DFT results

AlIr₄Ti₅ [P4/mmm] was studied in DFT (r2SCAN), where its mass density equals 11.34 g/cc, its average nearest-neighbor distance equals 2.689 Å, its cell length a equals 3.236 Å, its c equals 14.48 Å and its average Ir-site bond length (14 nearest neighbors) equals 2.882 Å.
Within hybrid DFT (HSE06), NO₂YZr [I2₁2₁2₁] is found to have a mass density of 5.683 g/cc, an average nearest-neighbor distance of 2.143 Å, a cell length a of 5.636 Å, a unit cell dimension b of 5.778 Å, a c of 8.116 Å and an average Zr-site bond length (6 nearest neighbors) of 2.136 Å.
Within DFT (r2SCAN), Hg₄SSeTe₂ [P1] is found to have a mass density of 7.682 g/cc, an average nearest-neighbor distance of 2.663 Å, a cell length a of 7.731 Å, a unit cell dimension b of 7.733 Å and a c of 8.952 Å.
Within r²SCAN+rVV10, TiMoReTe6 [P3m1] is found to have a mass density of 7.674 g/cc, an average nearest-neighbor distance of 2.729 Å, a cell length a of 3.651 Å, a c of 20.54 Å and an average Te-site bond length (3 nearest neighbors) of 2.730 Å.